Simulation summary

crystal	space group	observed	theory	result
RhNbO4 (rhodium niobium oxide)	C2/m, #12	-	r2SCAN meta-GGA	density 6.41 g/cm³; energy above competing phases -13 meV/atom; cohesive energy 5.94 eV/atom
BaBiO4B	C2/m, #12	-	r2SCAN meta-GGA	density 6.40 g/cm³; energy above competing phases 15 meV/atom; cohesive energy 5.51 eV/atom
Rb2CuVS4 (rubidium copper vanadium sulfide)	Fddd, #70	-	r2SCAN+rVV10	density 3.32 g/cm³; energy above competing phases 12 meV/atom; cohesive energy 4.08 eV/atom
KMg4P3 (potassium magnesium phosphide)	R-3m, #166	-	r2SCAN meta-GGA	density 2.05 g/cm³; energy above competing phases 26 meV/atom; cohesive energy 3.02 eV/atom
NaZnN (sodium zinc nitride)	P4/nmm, #129	-	r2SCAN meta-GGA	density 4.51 g/cm³; cohesive energy 2.49 eV/atom
TiAuGa	P63/mmc	-	r2SCAN meta-GGA	density 10.60 g/cm³; energy above competing phases 3 meV/atom; cohesive energy 4.11 eV/atom; states at Fermi level 0.54 per eV per atom
NaMnCd3P3 (sodium manganese cadmium phosphide)	Pm, #6	-	r2SCAN+rVV10	density 4.94 g/cm³; energy above competing phases 34 meV/atom; cohesive energy 2.72 eV/atom
Na3MnO4 (sodium manganese oxide)	Pmn21, #31	-	r2SCAN+U	density 2.68 g/cm³; energy above competing phases 1 meV/atom
CaTi4O9	P4/m	-	r2SCAN meta-GGA	density 4.07 g/cm³; energy above competing phases 218 meV/atom; cohesive energy 6.47 eV/atom
PbEuSe2	P4/mmm	-	r2SCAN meta-GGA	density 7.31 g/cm³; energy above competing phases -2 meV/atom; cohesive energy 4.02 eV/atom; states at Fermi level 0.10 per eV per atom
intermetallic ScZnAl	R-3m, #166	-	GGA-PBE	density 4.32 g/cm³; energy above competing phases 7 meV/atom; cohesive energy 3.31 eV/atom; states at Fermi level 0.81 per eV per atom
LiMn2GeN	P4/mmm	-	r2SCAN meta-GGA	density 5.60 g/cm³; energy above competing phases -37 meV/atom; cohesive energy 3.82 eV/atom; states at Fermi level 0.34 per eV per atom
MgNi2ZnSb2 (magnesium nickel zinc antimonide)	I-42d, #122	-	r2SCAN meta-GGA	density 7.07 g/cm³; energy above competing phases 4 meV/atom; cohesive energy 3.27 eV/atom; states at Fermi level 0.43 per eV per atom
RhSbO4	I41md, #109	-	r2SCAN meta-GGA	density 7.15 g/cm³; energy above competing phases -43 meV/atom; cohesive energy 4.53 eV/atom
NaAsS2	P21/c, #14	density 2.86 g/cm³ (monoclinic, directly measured density)	r2SCAN meta-GGA	density 2.84 g/cm³; energy above competing phases -40 meV/atom; cohesive energy 3.18 eV/atom
LuMoN3 (lutetium molybdenum nitride)	R3c, #161	-	r2SCAN+rVV10	density 8.59 g/cm³; energy above competing phases 75 meV/atom; cohesive energy 6.08 eV/atom
UTa4Si3 (uranium tantalum silicide)	I4/mcm, #140	-	GGA-PBE	density 12.45 g/cm³; energy above competing phases 360 meV/atom; cohesive energy 6.76 eV/atom; states at Fermi level 0.97 per eV per atom
intermetallic TiPdBe2	P63/mmc, #194	-	r2SCAN meta-GGA	density 5.95 g/cm³; energy above competing phases 130 meV/atom; cohesive energy 4.40 eV/atom; states at Fermi level 0.42 per eV per atom
intermetallic IrBe	P213, #198	-	GGA-PBE	density 14.58 g/cm³; energy above competing phases 157 meV/atom; cohesive energy 5.93 eV/atom; states at Fermi level 0.54 per eV per atom
PaTaO5	C2/c	-	r2SCAN meta-GGA	density 8.23 g/cm³; cohesive energy 7.57 eV/atom
TiNi	P31m	TiNi (phase not stated): density 6450 kg/m³, or 6.45 g/cm³	r2SCAN meta-GGA	density 6.64 g/cm³; energy above competing phases 28 meV/atom; cohesive energy 5.04 eV/atom; states at Fermi level 0.72 per eV per atom
KMnF5 (potassium manganese fluoride)	P4/m, #83	-	r2SCAN+U	density 2.95 g/cm³; energy above competing phases 48 meV/atom
hexagonal rubidium nickel trifluoride	P63/mmc, #194	density 4.74 g/cm³ (6H, powder, X-ray density, X-ray diffraction)	r2SCAN+U	density 4.73 g/cm³; energy above competing phases -16 meV/atom
CsMg2F5	I41md	-	GGA-PBE	density 3.20 g/cm³; energy above competing phases 59 meV/atom; cohesive energy 4.46 eV/atom
BaCuFeS3 (barium copper iron sulfide)	Ama2, #40	-	r2SCAN meta-GGA	density 4.40 g/cm³; energy above competing phases 11 meV/atom; cohesive energy 4.40 eV/atom
TiVO3 (titanium vanadium oxide)	R-3, #148	-	r2SCAN+U	density 4.65 g/cm³; energy above competing phases -30 meV/atom
MoWCl4F2	Cm, #8	-	r2SCAN+rVV10	density 4.70 g/cm³; cohesive energy 4.20 eV/atom
CaMn2Si2 (calcium manganese silicide)	I4/mmm, #139	-	r2SCAN meta-GGA	density 3.89 g/cm³; cohesive energy 4.07 eV/atom; states at Fermi level 0.335 per eV per atom
lead(IV) fluoride	I4/mmm, #139	density 6.7 g/cm³ (tetragonal, 298 K), cohesive energy 3.02 eV per atom (heats of formation)	r2SCAN+rVV10	density 6.64 g/cm³; energy above competing phases 33 meV/atom; cohesive energy 3.36 eV/atom
intermetallic ZrFe6Al6	Immm, #71	-	r2SCAN meta-GGA	density 5.48 g/cm³; energy above competing phases -13 meV/atom; cohesive energy 4.60 eV/atom; states at Fermi level 0.45 per eV per atom
thallous telluride	R-3m, #166	Tl2Te (C2/c): cohesive energy 2.22 eV per atom (heats of formation)	r2SCAN+rVV10	density 8.11 g/cm³; cohesive energy 2.68 eV/atom; states at Fermi level 0.04 per eV per atom
intermetallic Sc2MnGa8	P4/mmm, #123	-	r2SCAN meta-GGA	density 6.34 g/cm³; energy above competing phases 8 meV/atom; cohesive energy 3.51 eV/atom; states at Fermi level 0.35 per eV per atom